DFT results

| Formula | Symmetry | System | Functional | Result |
|---|---|---|---|---|
| MgSc3Pt2 intermetallic | P4/mmm, No. 123 | - | r²SCAN | average DOS within approximately ±0.2 eV of the Fermi level 0.605 states/eV per atom; G_H 46.79 GPa; aggregate Young's modulus Y (VRH) 120.0 GPa; C11 168.1 GPa; C12 89.67 GPa; C13 61.91 GPa |
| scandium titanium zinc nitride (Sc2TiZnN) | P4/mmm, No. 123 | uniaxial [001] strain of -3% | r2SCAN+rVV10 | average DOS within approximately ±0.2 eV of the Fermi level 0.498 states/eV per atom |
| Cd2SnGeAs4 | I-42m | - | GGA-PBEsol | average DOS within approximately ±0.2 eV of the Fermi level 0.110 states/eV per atom |
| VSTe | I212121 | - | GGA-PBEsol | average DOS within approximately ±0.2 eV of the Fermi level 0.611 states/eV per atom; spin polarisation near the Fermi level 95.76 %; maximum site-projected spin moment 1.125 μ_B |
| MnRu3 intermetallic | Pmmn, No. 59 | (001) in-plane biaxial strain of +1.2% | GGA-PBEsol | average DOS within approximately ±0.2 eV of the Fermi level 0.938 states/eV per atom; strain-induced change in total energy 7.422 meV/atom; mean in-plane stress σ_∥ (positive = tensile) 7.776 GPa |
| TiAu2Ag6 | C2/m | - | optPBE-vdW | average DOS within approximately ±0.2 eV of the Fermi level 0.480 states/eV per atom |
| Hg2Sn2Se3Te | Amm2, No. 38 | - | r2SCAN+SOC | average DOS within approximately ±0.2 eV of the Fermi level 0.341 states/eV per atom |
| hafnium selenide (Hf5Se4) | I4/m, No. 87 | in the unit cell of Hf5Te4 | HSE | average DOS within approximately ±0.2 eV of the Fermi level 0.444 states/eV per atom |